Calculated properties

Formula & Case & Theory & Remark & Interatomic distance from P averaged over its first nearest neighbors (1NN) [Å] & P displacement from the substitutional site [Å] & Average first-nearest-neighbor (1NN) distance at the host site prior to substitution [Å] \\
\hline
phosphorus-doped ZnSe (F-43m) with a dopant concentration of 3.4×10²⁰ atoms/cm³ (1.56% of the selenium replaced) & ordered neutral dopants, r2SCAN lattice parameters of the pristine host, site symmetry -43m & DFT-r2SCAN & not checked against measurements & 2.304 & 0.00 & 2.454 \\
ZnSe:P (F-43m, [P] = 1.4×10²¹ cm⁻³, 6.25% of the Se sublattice) & ordered neutral dopants, r2SCAN lattice parameters of the pristine host, site symmetry -43m & DFT-r2SCAN & not checked against measurements & 2.310 & 0.00 & 2.454 \\